Simulation summary

compound	space group	case	functional	ionization potential [eV]
CsHSe	P2_1/m	(110) slab, t_film = 10.8 Å	mBEEF	4.66